Relaxed structures from a DFT study of interstitial Mg at the threading edge (a-type) dislocation in AlN (P63mc)

They can include metastable forms and reference structures, such as a clean host or a free molecule. Learned potentials proposed many of the starting structures, and made any amorphous part.

The defect in the perfect supercell (Al336MgN336), relaxed in r2SCAN:
673
Lattice="17.088 -18.8346 0 20.1949 18.8346 0 0 0 9.9566" pbc="T T T"
Al 15.569 -14.371 0.043
Al 21.715 -14.371 0.043
Al 1.553 -0.859 0.043
Mg 18.642 -16.146 0.869
N 16.992 -17.097 1.689
N 18.642 -14.242 1.69
N 3.203 1.738 1.689
N 15.593 -14.385 1.941
N 21.69 -14.385 1.941
N 10.879 -11.664 1.888
N 13.989 -11.668 1.89
N 23.294 -11.667 1.89
N 17.081 -11.63 1.882
N 20.202 -11.63 1.882
N 9.324 -8.974 1.886
N 12.43 -8.972 1.886
N 15.529 -8.956 1.884
N 18.642 -8.953 1.877
N 21.754 -8.955 1.884
N 24.853 -8.971 1.886
N 7.772 -6.286 1.885
N 10.877 -6.282 1.885
N 13.979 -6.273 1.884
N 17.087 -6.27 1.883
N 20.197 -6.269 1.883
N 23.305 -6.271 1.884
N 26.407 -6.279 1.885
N 29.512 -6.283 1.885
N 6.223 -3.601 1.885
N 9.327 -3.593 1.883
N 12.43 -3.586 1.884
N 15.535 -3.583 1.884
N 18.642 -3.581 1.883
N 21.75 -3.582 1.884
N 24.855 -3.584 1.884
N 27.958 -3.589 1.884
N 31.062 -3.594 1.883
N 4.683 -0.92 1.883
N 7.781 -0.905 1.878
N 10.882 -0.898 1.883
N 13.985 -0.894 1.884
N 17.09 -0.892 1.884
N 20.196 -0.892 1.884
N 23.301 -0.893 1.884
N 26.405 -0.895 1.884
N 29.507 -0.899 1.883
N 32.608 -0.906 1.878
N 35.707 -0.92 1.883
N 1.553 -0.83 1.942
N 6.244 1.784 1.883
N 9.335 1.793 1.884
N 12.435 1.796 1.885
N 15.538 1.797 1.885
N 18.643 1.798 1.885
N 21.748 1.797 1.885
N 24.852 1.797 1.885
N 27.955 1.795 1.885
N 31.054 1.792 1.884
N 34.146 1.784 1.883
N 7.757 4.481 1.89
N 10.872 4.484 1.886
N 13.982 4.486 1.885
N 17.089 4.487 1.885
N 20.195 4.487 1.885
N 23.302 4.487 1.885
N 26.408 4.486 1.886
N 29.517 4.484 1.887
N 32.633 4.48 1.89
N 9.316 7.172 1.888
N 12.425 7.173 1.886
N 15.534 7.175 1.886
N 18.642 7.177 1.886
N 21.749 7.177 1.886
N 24.856 7.176 1.886
N 27.964 7.174 1.887
N 10.871 9.863 1.886
N 13.978 9.862 1.886
N 17.087 9.865 1.886
N 20.195 9.867 1.887
N 23.302 9.867 1.887
N 26.41 9.864 1.886
N 15.53 12.549 1.885
N 18.641 12.557 1.887
N 21.748 12.56 1.889
N 24.855 12.557 1.887
N 17.079 15.234 1.885
N 20.197 15.256 1.891
N 23.3 15.256 1.891
Al 18.642 -12.534 2.433
Al 4.681 0.884 2.432
Al 35.708 0.884 2.432
Al 14.004 -15.25 2.479
Al 12.434 -12.561 2.48
Al 15.548 -12.577 2.479
Al 21.735 -12.576 2.479
Al 10.878 -9.87 2.476
Al 13.985 -9.87 2.474
Al 23.299 -9.869 2.474
Al 26.406 -9.868 2.476
Al 17.086 -9.844 2.472
Al 20.198 -9.844 2.472
Al 9.325 -7.18 2.475
Al 12.431 -7.177 2.474
Al 15.533 -7.165 2.474
Al 18.642 -7.163 2.471
Al 21.751 -7.165 2.474
Al 24.854 -7.176 2.474
Al 27.959 -7.178 2.475
Al 4.66 -4.482 2.475
Al 7.775 -4.493 2.474
Al 10.88 -4.488 2.473
Al 13.983 -4.481 2.474
Al 17.089 -4.477 2.473
Al 20.196 -4.477 2.473
Al 23.302 -4.479 2.474
Al 26.405 -4.485 2.474
Al 29.509 -4.489 2.474
Al 3.097 -1.774 2.479
Al 6.232 -1.809 2.472
Al 9.332 -1.8 2.471
Al 12.434 -1.793 2.473
Al 15.538 -1.79 2.474
Al 18.643 -1.789 2.474
Al 21.748 -1.789 2.474
Al 24.853 -1.791 2.474
Al 27.955 -1.796 2.473
Al 31.058 -1.801 2.471
Al 34.158 -1.809 2.472
Al 7.788 0.888 2.472
Al 10.885 0.896 2.474
Al 13.987 0.899 2.474
Al 17.091 0.901 2.474
Al 20.195 0.901 2.474
Al 23.3 0.9 2.474
Al 26.403 0.898 2.474
Al 29.504 0.895 2.474
Al 32.601 0.887 2.472
Al 6.19 3.585 2.479
Al 9.317 3.587 2.474
Al 12.428 3.589 2.474
Al 15.536 3.59 2.474
Al 18.642 3.591 2.474
Al 21.748 3.591 2.475
Al 24.854 3.59 2.475
Al 27.961 3.588 2.475
Al 31.072 3.586 2.475
Al 7.761 6.274 2.479
Al 10.872 6.277 2.476
Al 13.98 6.279 2.475
Al 17.088 6.28 2.475
Al 20.195 6.281 2.475
Al 23.302 6.28 2.475
Al 26.409 6.279 2.475
Al 29.518 6.277 2.476
Al 12.425 8.966 2.475
Al 15.534 8.968 2.475
Al 18.642 8.97 2.475
Al 21.748 8.97 2.476
Al 24.855 8.97 2.476
Al 27.964 8.967 2.475
Al 13.977 11.655 2.475
Al 17.087 11.659 2.475
Al 20.195 11.661 2.477
Al 23.302 11.661 2.477
Al 26.41 11.658 2.475
Al 15.526 14.341 2.474
Al 18.642 14.353 2.475
Al 21.748 14.356 2.48
Al 20.205 17.061 2.479
Al 17.218 -15.324 2.644
Al 20.064 -15.324 2.645
Al 1.553 1.048 2.646
N 13.967 -15.243 4.379
N 12.426 -12.556 4.381
N 18.642 -12.568 4.355
N 15.524 -12.547 4.378
N 21.76 -12.547 4.378
N 10.876 -9.867 4.376
N 13.98 -9.861 4.374
N 17.089 -9.853 4.368
N 20.195 -9.853 4.368
N 23.303 -9.861 4.374
N 26.408 -9.866 4.376
N 9.325 -7.179 4.374
N 12.43 -7.175 4.374
N 15.535 -7.167 4.372
N 18.642 -7.165 4.371
N 21.749 -7.167 4.373
N 24.854 -7.173 4.374
N 27.959 -7.177 4.374
N 4.665 -4.49 4.375
N 7.774 -4.491 4.373
N 10.879 -4.487 4.373
N 13.984 -4.481 4.373
N 17.09 -4.478 4.372
N 20.196 -4.478 4.372
N 23.301 -4.48 4.373
N 26.405 -4.485 4.373
N 29.51 -4.488 4.373
N 3.11 -1.81 4.379
N 6.226 -1.802 4.369
N 9.33 -1.798 4.371
N 12.433 -1.794 4.373
N 15.538 -1.79 4.373
N 18.643 -1.789 4.373
N 21.748 -1.789 4.373
N 24.852 -1.792 4.373
N 27.956 -1.796 4.373
N 31.06 -1.799 4.372
N 34.164 -1.802 4.369
N 4.651 0.901 4.355
N 7.779 0.89 4.368
N 10.882 0.895 4.373
N 13.986 0.899 4.373
N 17.09 0.9 4.373
N 20.195 0.901 4.374
N 23.3 0.9 4.374
N 26.404 0.898 4.374
N 29.507 0.894 4.373
N 32.61 0.889 4.368
N 35.738 0.901 4.355
N 6.228 3.592 4.378
N 9.327 3.587 4.375
N 12.431 3.588 4.374
N 15.536 3.59 4.374
N 18.642 3.591 4.374
N 21.748 3.59 4.374
N 24.854 3.59 4.374
N 27.959 3.588 4.374
N 31.063 3.586 4.375
N 7.769 6.279 4.381
N 10.874 6.278 4.376
N 13.981 6.279 4.375
N 17.088 6.28 4.375
N 20.195 6.28 4.375
N 23.302 6.28 4.375
N 26.408 6.279 4.375
N 29.515 6.278 4.376
N 12.426 8.967 4.375
N 15.533 8.968 4.375
N 18.641 8.969 4.375
N 21.748 8.97 4.376
N 24.856 8.969 4.375
N 27.963 8.968 4.375
N 13.977 11.656 4.374
N 17.086 11.657 4.375
N 20.194 11.658 4.377
N 23.302 11.658 4.377
N 26.411 11.657 4.375
N 15.527 14.344 4.373
N 18.637 14.344 4.375
N 21.748 14.346 4.381
N 20.192 17.024 4.379
N 17.044 -15.222 4.525
N 20.24 -15.222 4.526
N 1.553 0.843 4.527
Al 17.078 -11.652 4.938
Al 20.205 -11.652 4.938
Al 4.662 -0.911 4.939
Al 35.727 -0.911 4.939
Al 6.226 1.798 4.938
Al 34.164 1.797 4.938
Al 17.087 -17.043 5.01
Al 15.491 -14.326 5.001
Al 18.642 -14.349 5.011
Al 21.792 -14.326 5.001
Al 10.873 -11.66 4.966
Al 13.977 -11.652 4.968
Al 23.307 -11.651 4.968
Al 9.322 -8.972 4.965
Al 12.428 -8.967 4.964
Al 15.532 -8.961 4.96
Al 18.642 -8.959 4.958
Al 21.752 -8.96 4.96
Al 24.856 -8.966 4.964
Al 7.771 -6.284 4.963
Al 10.877 -6.28 4.963
Al 13.981 -6.274 4.962
Al 17.088 -6.271 4.961
Al 20.196 -6.27 4.961
Al 23.303 -6.273 4.963
Al 26.407 -6.278 4.963
Al 29.512 -6.281 4.963
Al 6.22 -3.596 4.961
Al 9.326 -3.592 4.962
Al 12.431 -3.587 4.962
Al 15.536 -3.583 4.962
Al 18.643 -3.582 4.962
Al 21.749 -3.582 4.962
Al 24.854 -3.585 4.963
Al 27.958 -3.589 4.963
Al 31.063 -3.593 4.962
Al 1.553 -0.949 5.002
Al 7.776 -0.902 4.959
Al 10.881 -0.898 4.961
Al 13.985 -0.895 4.963
Al 17.09 -0.893 4.963
Al 20.195 -0.892 4.963
Al 23.301 -0.893 4.963
Al 26.405 -0.896 4.963
Al 29.509 -0.899 4.962
Al 32.613 -0.903 4.959
Al 3.108 1.792 5.01
Al 9.33 1.793 4.961
Al 12.433 1.795 4.963
Al 15.538 1.796 4.963
Al 18.643 1.797 4.963
Al 21.748 1.797 4.963
Al 24.852 1.796 4.963
Al 27.956 1.794 4.963
Al 31.06 1.792 4.961
Al 7.777 4.484 4.968
Al 10.878 4.484 4.964
Al 13.983 4.486 4.964
Al 17.089 4.487 4.964
Al 20.195 4.487 4.964
Al 23.301 4.487 4.964
Al 26.407 4.486 4.964
Al 29.512 4.484 4.965
Al 32.612 4.483 4.968
Al 9.322 7.175 4.966
Al 12.427 7.174 4.965
Al 15.534 7.175 4.964
Al 18.642 7.176 4.964
Al 21.748 7.176 4.965
Al 24.855 7.176 4.965
Al 27.962 7.175 4.965
Al 10.873 9.864 4.964
Al 13.979 9.863 4.964
Al 17.087 9.864 4.964
Al 20.195 9.865 4.965
Al 23.302 9.865 4.965
Al 26.41 9.864 4.965
Al 15.531 12.551 4.963
Al 18.639 12.552 4.965
Al 21.748 12.553 4.967
Al 24.858 12.552 4.965
Al 17.082 15.239 4.961
Al 20.189 15.237 4.968
Al 23.307 15.237 4.968
N 17.066 -11.635 6.835
N 20.217 -11.635 6.835
N 4.671 -0.93 6.835
N 35.719 -0.93 6.835
N 6.246 1.8 6.834
N 34.143 1.799 6.835
N 17.058 -17.059 6.917
N 15.51 -14.337 6.9
N 18.641 -14.317 6.917
N 21.773 -14.336 6.9
N 10.874 -11.661 6.867
N 13.978 -11.655 6.871
N 23.305 -11.654 6.871
N 9.322 -8.973 6.864
N 12.427 -8.968 6.864
N 15.527 -8.956 6.859
N 18.642 -8.958 6.859
N 21.757 -8.955 6.859
N 24.857 -8.966 6.864
N 7.771 -6.286 6.863
N 10.876 -6.28 6.863
N 13.979 -6.272 6.861
N 17.087 -6.27 6.861
N 20.197 -6.27 6.861
N 23.305 -6.271 6.862
N 26.408 -6.278 6.863
N 29.513 -6.282 6.863
N 6.221 -3.602 6.86
N 9.326 -3.592 6.861
N 12.43 -3.586 6.862
N 15.536 -3.583 6.862
N 18.642 -3.582 6.862
N 21.749 -3.582 6.862
N 24.855 -3.584 6.862
N 27.959 -3.589 6.862
N 31.063 -3.593 6.861
N 1.553 -0.928 6.901
N 7.777 -0.903 6.859
N 10.881 -0.897 6.861
N 13.985 -0.894 6.862
N 17.09 -0.893 6.862
N 20.196 -0.892 6.862
N 23.301 -0.893 6.863
N 26.405 -0.895 6.862
N 29.508 -0.899 6.861
N 32.613 -0.903 6.859
N 3.137 1.776 6.917
N 9.336 1.795 6.859
N 12.435 1.796 6.862
N 15.538 1.797 6.863
N 18.643 1.797 6.863
N 21.748 1.797 6.863
N 24.852 1.797 6.863
N 27.954 1.795 6.862
N 31.053 1.794 6.86
N 7.774 4.484 6.871
N 10.878 4.485 6.865
N 13.983 4.486 6.864
N 17.089 4.487 6.864
N 20.195 4.487 6.864
N 23.301 4.487 6.864
N 26.407 4.486 6.864
N 29.512 4.485 6.865
N 32.616 4.483 6.871
N 9.321 7.175 6.867
N 12.427 7.174 6.864
N 15.534 7.175 6.864
N 18.642 7.176 6.864
N 21.748 7.176 6.864
N 24.855 7.176 6.864
N 27.962 7.174 6.865
N 10.873 9.864 6.864
N 13.979 9.862 6.864
N 17.087 9.863 6.864
N 20.195 9.865 6.865
N 23.302 9.865 6.865
N 26.41 9.863 6.865
N 15.53 12.549 6.863
N 18.639 12.551 6.865
N 21.748 12.554 6.867
N 24.857 12.552 6.865
N 17.08 15.232 6.86
N 20.191 15.239 6.872
N 23.305 15.239 6.872
Al 17.072 -15.239 7.435
Al 20.211 -15.239 7.435
Al 18.642 -12.479 7.382
Al 17.081 -9.845 7.443
Al 20.203 -9.845 7.443
Al 18.642 -7.163 7.449
Al 6.229 -1.812 7.443
Al 9.331 -1.799 7.449
Al 31.058 -1.8 7.45
Al 34.161 -1.812 7.443
Al 1.553 0.877 7.435
Al 4.729 0.857 7.382
Al 7.79 0.893 7.443
Al 32.6 0.892 7.443
Al 35.661 0.856 7.382
Al 13.97 -15.25 7.468
Al 12.427 -12.557 7.458
Al 15.53 -12.547 7.468
Al 21.753 -12.546 7.468
Al 10.875 -9.868 7.454
Al 13.98 -9.861 7.455
Al 23.304 -9.86 7.455
Al 26.408 -9.866 7.454
Al 9.325 -7.18 7.453
Al 12.429 -7.175 7.453
Al 15.533 -7.165 7.45
Al 21.752 -7.164 7.45
Al 24.855 -7.173 7.453
Al 27.959 -7.177 7.453
Al 4.665 -4.491 7.455
Al 7.775 -4.494 7.451
Al 10.879 -4.487 7.452
Al 13.983 -4.48 7.451
Al 17.089 -4.477 7.451
Al 20.196 -4.477 7.451
Al 23.302 -4.479 7.452
Al 26.406 -4.484 7.452
Al 29.51 -4.489 7.452
Al 3.114 -1.804 7.469
Al 12.433 -1.793 7.451
Al 15.538 -1.79 7.452
Al 18.643 -1.789 7.452
Al 21.748 -1.789 7.452
Al 24.853 -1.791 7.452
Al 27.956 -1.795 7.452
Al 10.886 0.896 7.451
Al 13.987 0.899 7.452
Al 17.091 0.9 7.452
Al 20.195 0.901 7.452
Al 23.3 0.9 7.452
Al 26.403 0.898 7.452
Al 29.504 0.895 7.451
Al 6.225 3.586 7.468
Al 9.327 3.587 7.455
Al 12.431 3.588 7.453
Al 15.537 3.59 7.453
Al 18.642 3.591 7.453
Al 21.748 3.59 7.453
Al 24.854 3.59 7.453
Al 27.959 3.588 7.453
Al 31.062 3.586 7.455
Al 7.768 6.279 7.458
Al 10.874 6.278 7.455
Al 13.981 6.279 7.453
Al 17.088 6.28 7.453
Al 20.195 6.28 7.454
Al 23.302 6.28 7.454
Al 26.408 6.279 7.454
Al 29.515 6.278 7.455
Al 12.426 8.967 7.454
Al 15.533 8.968 7.453
Al 18.641 8.969 7.454
Al 21.748 8.969 7.454
Al 24.855 8.969 7.454
Al 27.963 8.967 7.454
Al 13.977 11.655 7.453
Al 17.086 11.656 7.454
Al 20.195 11.658 7.455
Al 23.302 11.658 7.455
Al 26.411 11.656 7.454
Al 15.526 14.34 7.451
Al 18.637 14.344 7.455
Al 21.748 14.347 7.458
Al 20.188 17.03 7.469
N 17.132 -15.274 9.35
N 20.151 -15.274 9.35
N 18.642 -12.378 9.256
N 17.077 -9.825 9.343
N 20.207 -9.825 9.343
N 15.531 -7.16 9.35
N 18.642 -7.156 9.348
N 21.753 -7.159 9.35
N 6.244 -1.826 9.344
N 9.337 -1.803 9.348
N 31.052 -1.804 9.348
N 34.146 -1.826 9.344
N 4.817 0.806 9.255
N 35.573 0.805 9.255
N 1.554 0.947 9.349
N 7.81 0.886 9.343
N 10.891 0.895 9.35
N 32.58 0.886 9.343
N 13.998 -15.259 9.373
N 12.434 -12.561 9.357
N 15.553 -12.567 9.373
N 21.731 -12.566 9.373
N 10.878 -9.87 9.354
N 13.984 -9.868 9.355
N 23.299 -9.867 9.355
N 26.406 -9.869 9.354
N 9.326 -7.182 9.352
N 12.431 -7.177 9.353
N 24.854 -7.175 9.353
N 27.958 -7.179 9.352
N 4.661 -4.484 9.356
N 7.779 -4.498 9.351
N 10.882 -4.489 9.351
N 13.983 -4.479 9.351
N 17.089 -4.475 9.35
N 20.196 -4.475 9.35
N 23.302 -4.478 9.351
N 26.404 -4.486 9.352
N 29.507 -4.491 9.351
N 3.108 -1.775 9.373
N 12.436 -1.794 9.351
N 15.538 -1.79 9.351
N 18.643 -1.788 9.351
N 21.748 -1.788 9.351
N 24.852 -1.791 9.351
N 27.953 -1.797 9.351
N 13.989 0.899 9.351
N 17.091 0.901 9.352
N 20.195 0.901 9.352
N 23.299 0.9 9.352
N 26.401 0.898 9.352
N 29.498 0.893 9.35
N 6.197 3.576 9.373
N 9.319 3.587 9.356
N 12.429 3.589 9.353
N 15.536 3.59 9.353
N 18.642 3.591 9.353
N 21.748 3.591 9.353
N 24.854 3.59 9.353
N 27.961 3.589 9.354
N 31.07 3.586 9.356
N 7.761 6.274 9.357
N 10.871 6.278 9.354
N 13.98 6.279 9.353
N 17.088 6.28 9.353
N 20.195 6.281 9.353
N 23.302 6.28 9.353
N 26.409 6.279 9.354
N 29.518 6.278 9.355
N 12.425 8.966 9.353
N 15.534 8.968 9.353
N 18.642 8.97 9.354
N 21.748 8.97 9.354
N 24.855 8.97 9.354
N 27.963 8.968 9.354
N 13.975 11.653 9.352
N 17.087 11.658 9.354
N 20.196 11.661 9.355
N 23.301 11.661 9.355
N 26.41 11.658 9.354
N 15.522 14.336 9.35
N 18.641 14.351 9.356
N 21.748 14.356 9.358
N 20.194 17.059 9.373
Al 16.874 -17.166 9.743
Al 18.642 -14.105 9.744
Al 3.321 1.669 9.743
Al 10.879 -11.664 9.945
Al 13.987 -11.665 9.95
Al 23.296 -11.664 9.95
Al 17.068 -11.6 9.944
Al 20.216 -11.6 9.944
Al 9.324 -8.974 9.943
Al 12.429 -8.972 9.943
Al 24.854 -8.97 9.943
Al 15.525 -8.948 9.942
Al 18.642 -8.946 9.934
Al 21.759 -8.947 9.942
Al 7.773 -6.288 9.943
Al 10.878 -6.282 9.942
Al 13.979 -6.271 9.941
Al 17.087 -6.267 9.939
Al 20.198 -6.266 9.939
Al 23.306 -6.269 9.941
Al 26.407 -6.279 9.942
Al 29.511 -6.283 9.942
Al 6.228 -3.609 9.942
Al 9.329 -3.595 9.94
Al 12.431 -3.586 9.941
Al 15.536 -3.582 9.94
Al 18.643 -3.58 9.94
Al 21.75 -3.581 9.941
Al 24.855 -3.584 9.941
Al 27.957 -3.59 9.941
Al 31.06 -3.596 9.94
Al 4.702 -0.946 9.944
Al 7.787 -0.909 9.935
Al 10.885 -0.898 9.94
Al 13.986 -0.894 9.941
Al 17.09 -0.892 9.941
Al 20.196 -0.892 9.941
Al 23.3 -0.893 9.941
Al 26.404 -0.895 9.941
Al 29.504 -0.9 9.94
Al 32.602 -0.909 9.935
Al 35.687 -0.946 9.944
Al 6.276 1.781 9.944
Al 9.345 1.792 9.942
Al 12.438 1.795 9.942
Al 15.539 1.797 9.942
Al 18.643 1.798 9.942
Al 21.748 1.798 9.942
Al 24.851 1.797 9.942
Al 27.952 1.795 9.942
Al 31.044 1.791 9.942
Al 34.113 1.78 9.944
Al 7.761 4.482 9.95
Al 10.874 4.485 9.944
Al 13.982 4.486 9.942
Al 17.089 4.487 9.942
Al 20.195 4.487 9.942
Al 23.301 4.487 9.942
Al 26.408 4.486 9.943
Al 29.516 4.485 9.944
Al 9.316 7.172 9.945
Al 12.425 7.173 9.943
Al 15.534 7.175 9.943
Al 18.642 7.177 9.943
Al 21.749 7.177 9.943
Al 24.856 7.176 9.943
Al 27.964 7.174 9.943
Al 10.871 9.863 9.943
Al 13.978 9.861 9.943
Al 17.087 9.865 9.943
Al 20.195 9.867 9.944
Al 23.302 9.867 9.944
Al 26.41 9.864 9.943
Al 15.528 12.547 9.942
Al 18.642 12.556 9.944
Al 21.748 12.56 9.945
Al 24.855 12.555 9.944
Al 17.074 15.226 9.942
Al 32.629 4.481 9.95
Al 20.196 15.252 9.95
Al 23.301 15.252 9.95
